Simulation summary

* cubic ordered Ga0.75Al0.25P in P-43m, Ru_{Al}, ordered alloy: HSE06 highest stable charge 1 e, lowest stable charge -2 e